Simulation summary

Calculations on the protolytic elimination of H$_{2}$ from SiH$_{2}$I$_{2}$ + HN(CH$_{3}$)$_{2}$ to form SiHI$_{2}$N(CH$_{3}$)$_{2}$ in the gas phase with CCSD(T)//ωB97X-D3(BJ) yield an enthalpy of reaction at 298 K of -66.7 kJ/mol.

Calculations on the reaction HfI$_{4}$(g) + SiH$_{2}$Cl$_{2}$(g) → Hf(SiHCl$_{2}$)I$_{3}$(g) + HI(g) with r2SCAN-D4//ωB97X-D3(BJ) (remark: not checked against measurements; an atom bridges the metal and another atom in the product) yield an enthalpy of reaction at 298 K of 179.8 kJ/mol.

Calculations on the gas-phase insertion VCl4 + SiF2 → V(SiClF2)Cl3 with r2SCAN-D4//ωB97X-D3(BJ) (remark: the same calculation in ωB97M-V missed its lab check on transition metals' reaction enthalpies) yield an enthalpy of reaction at 298 K of -121.0 kJ/mol.

Calculations on the gas-phase ligand exchange In(CH3)3 + TiCl4 → In(CH3)2Cl + Ti(CH3)Cl3 with PBE0-D3(BJ)//ωB97X-D3(BJ) (remark: not checked against measurements) yield an enthalpy of reaction at 298 K of -8.2 kJ/mol.

With PBE0-D3(BJ)//ωB97X-D3(BJ), we obtain for the gas-phase ligand exchange ScHBr2 + BH3 → ScH2Br + BH2Br (remark: not checked against measurements) an enthalpy of reaction at 298 K of 137.0 kJ/mol.

Calculations on the addition channel of the gas-phase OsO$_{4}$ + CH$_{3}$OH reaction leading to OsO$_{3}$(CH$_{3}$O)(OH) with PW6B95-D3(BJ)//ωB97X-D3(BJ) (remark: not checked against measurements) yield an enthalpy of reaction at 298 K of 59.5 kJ/mol.

With PBE0-D3(BJ)//ωB97X-D3(BJ), we obtain for the gas-phase protolysis WH2Cp2 + CH3CH2OH → WH(CH3CH2O)Cp2 + H2 (remark: the same calculation in ωB97M-V missed its lab check on transition metals' reaction enthalpies) an enthalpy of reaction at 298 K of 19.4 kJ/mol.

Calculations on the gas-phase protolysis Ta(CH3)3Cl2 + HCOOH → Ta(HCOO)(CH3)3Cl + HCl with ωB97M-V//ωB97X-D3(BJ) (remark: this method missed its lab check on transition metals' reaction enthalpies) yield an enthalpy of reaction at 298 K of 12.9 kJ/mol, a Gibbs free energy of reaction at 100 °C and 1 bar of 23.7 kJ/mol, a Gibbs free energy of reaction at 200 °C and 1 bar of 25.6 kJ/mol, a Gibbs free energy of reaction at 300 °C and 1 bar of 27.1 kJ/mol and a Gibbs free energy of reaction at 400 °C and 1 bar of 28.4 kJ/mol.

Calculations on the gas-phase ligand exchange MoHCp(CO)3 + Al(CH3)3 → Mo(CH3)Cp(CO)3 + AlH(CH3)2 with PW6B95-D3(BJ)//ωB97X-D3(BJ) (remark: not checked against measurements) yield an enthalpy of reaction at 298 K of 80.1 kJ/mol.

Calculations on the metathesis reaction RuF5 + SiH2I2 → RuF4I + SiH2FI in the gas phase with PW6B95-D3(BJ)//ωB97X-D3(BJ) (remark: not checked against measurements) yield an enthalpy of reaction at 298 K of -176.6 kJ/mol.

Calculations on the gas-phase reaction Hf(CH3O)3Cp + SiH(OSiH3)3 → HfH(CH3O)3 + Si(OSiH3)3(cyclo[CHCHCHCHCH]) (second reactant: a molecular model of a hydride; surface modeled: silica) with r2SCAN-D4//ωB97X-D3(BJ) (remark: not checked against measurements) yield an enthalpy of reaction at 298 K of 131.9 kJ/mol.

With CCSD(T)//ωB97X-D3(BJ), we obtain for the oxidative addition reaction RhCl(CO) + HF → RhHClF(CO) in the gas phase (remark: the same calculation in ωB97M-V missed its lab check on transition metals' reaction enthalpies) an enthalpy of reaction at 298 K of -18.3 kJ/mol.